Calculations on the orthorhombic In2Y3La (110) surface (Pmc21) (4.7 Å film) with HSE12 yield a calculated band gap of 0.00 eV.
Calculations on the rhombohedral VWZr2C4 (11-20) surface (R3m) (6.3 Å film) with HSE06 yield a calculated band gap of 0.00 eV.
With LDA, we obtain for monoclinic Al2InC (C2/m) a calculated band gap of 0.00 eV.
Calculations on the tetragonal Ag5Au3 (100) surface (I-4m2) (6.1 Å film) with HISS yield a calculated band gap of 0.00 eV.
Calculations on the tetragonal Ta2Ge (101) surface (I4/mcm) (4.0 Å film) with HISS yield a calculated band gap of 0.00 eV. As measured, bulk Ta2Ge (phase not stated) has a band gap of 0 eV (a metal, no gap).
With HLE17, we obtain for orthorhombic Au3Zn3Rh4Y6 (Amm2) a calculated band gap of 0.00 eV.
With HSE12, we obtain for the (001) surface of NiCu2Sn4 (C2/m) (5.1 Å film) a calculated band gap of 0.00 eV.
With HISS+SOC, we obtain for monoclinic AlInPSb (Cc) a calculated band gap of 1.90 eV.
Calculations on the (001) surface of Ti5Se4 (I4/m) (5.1 Å film) with r²SCAN yield a calculated band gap of 0.00 eV.
With HSE06, we obtain for the (101) surface of MgHf4In5 (P4/mmm) (9.2 Å film) a calculated band gap of 0.00 eV.
With PBEsol, we obtain for monoclinic Li6Pt (C2/m) a calculated band gap of 0.00 eV.
Calculations on a two-dimensional (2D) nanosheet of monoclinic MoWS3Se (Pm) (1 layer) with PBE0@PBE yield a calculated band gap of 2.97 eV.
Calculations on Te2As2Se (R-3m) with PBEsol+D3(BJ) yield a calculated band gap of 0.36 eV. In experiments on Te2As2Se (amorphous), the optical gap is 0.83 eV (298 K, glass; edge at 15% transmission, 0.178 cm thick (absorption about 8 cm-1), optical transmission).
With HSE06, we obtain for the (10-10) facet of hexagonal Hf2Si (dihafnium silicide) (P-62m) (6.3 Å film) a calculated band gap of 0.00 eV.
Calculations on the (10-10) surface of RhAl6Ge2 (P-62m) (17.5 Å film) with HSE06 yield a calculated band gap of 0.00 eV.
Calculations on the cubic Zn2PdTi (110) surface (F-43m) (6.5 Å film) with PBEsol yield a calculated band gap of 0.00 eV.